DFT results

HSE06 hybrid DFT gives InGaS2 (space group P21/m) a lowest optical phonon frequency at Γ (imaginary shown as negative) of 37.02 cm⁻¹. DFT (PBEsol) gives orthorhombic WMnB4 (space group Immm, No. 71) a net magnetic moment μ of 0.45 Bohr magnetons per atom. DFT (PBEsol) predicts that monoclinic AlGaIn2AsSb3 (space group Cm, No. 8) has a VRH shear modulus G of 26.14 GPa, a Young's modulus (Voigt–Reuss–Hill average) of 66.79 GPa, a highest Gamma-point phonon wavenumber of the calculated cell of 317.5 cm⁻¹, an enthalpy of mixing ΔH_mix from the Cm end members Ga3AlAsSb3 and In3AlAsSb3 of -4.439 meV per atom, an isotropic Poisson ratio (VRH) of 0.278 and an estimated Vickers hardness (empirical correlation) of 3.947 GPa. DFT (PBEsol) predicts that monoclinic Y2Ge2O7 (yttrium pyrogermanate) (space group C2/m, No. 12) (+1% biaxial strain parallel to (001)) has a lowest optical phonon frequency at Γ (imaginary shown as negative) of -31.88 cm⁻¹. DFT (PBEsol) predicts that trigonal Ga2InN2As (space group P3m1, No. 156) (under 15 GPa) has an atomic volume of 14.5 Å^3/atom. r2SCAN0 predicts that monoclinic Sc2HgSe2Te2 (space group C2, No. 5) has a calculated E_g of 2.61 eV. DFT (PBEsol) predicts that rhombohedral AgAlS2 (silver aluminum sulfide) (space group R-3m, No. 166) (+1% biaxial strain parallel to (0001)) has an E(ε) − E(0) of 1.434 meV per atom and an average in-plane normal stress (+ tensile, − compressive) of 1.291 GPa. optPBE-vdW predicts that orthorhombic LiHS (lithium hydrosulfide) (space group Ama2, No. 40) (at the lattice parameters of LiHSe) (remark: without LO-TO splitting) has a highest-frequency Γ mode without LO–TO splitting of 2566 cm⁻¹.